With LAK on r2SCAN geometries, we obtain for a Zn atom (neighbours O at 1.95, 1.95 and 2.02 Å; H at 1.68 Å; nearest metal Zn at 3.02 Å; 1.68 Å from the defect) at an O vacancy holding two H (charge 0; as two H on metals; the missing O was bonded to 2 In and 2 Zn; nearest metals Zn at 1.9 Å, In at 2.2 Å, In at 2.5 Å, Zn at 2.7 Å and Zn at 3.6 Å) in amorphous InZnO_x (In/Zn = 1/5) (remark: such values missed their lab check; a learned potential made the glass; the sign means little, as η is near 1) a C_Q(⁶⁷Zn) of 11.5 MHz and a ηQ of 0.94.